DFT results

Al1 Fe1 Ga1 [No. 43] by SOGGA => volume per atom 12 Å³/atom